First-principles data

Within MS0, the (001) surface of RbAuSeS2 (C2/c) (13.7 Å film) (remark: doubtful: it includes the strain energy of another functional's geometry) is found to have a surface energy of 0.09 J/m2. The (110) surface plane of VNiGa (I4mm, No. 107) (d_slab = 11.3 Å) was studied in DFT-PBEsol, where its surface energy equals 2.05 J/m2.